With LDA, we obtain for monoclinic ordered Mg<sub>0.5</sub>Zn<sub>0.5</sub>SiO<sub>3</sub> (space group Cm, #8) (+1% isotropic strain within the (100) plane) a mean atomic volume of 10 A^3/atom. With revPBE+D3, we obtain for w-BN (-1.2% isotropic strain within the (0001) plane) a strain energy E<sub>s</sub> of 6.018 meV/atom and a mean in-plane stress σ<sub>∥</sub> (positive = tensile) of -13.89 GPa. With PBE, we obtain for trigonal PbSiGe<sub>2</sub> (space group P3m1, #156) (-2.25% [0001] uniaxial strain, lateral dimensions fixed) a DOS near E<sub>F</sub> (about ±0.2 eV) of 0.136 states/eV per atom, a strain energy E<sub>s</sub> of 4.693 meV/atom and a σ<sub>uniaxial</sub> (tensile > 0) of -2.418 GPa. With LDA, we obtain for GeSiN2O (space group P21) (-2% biaxial strain in the (100) plane) a calculated energy band gap of 4.1 eV.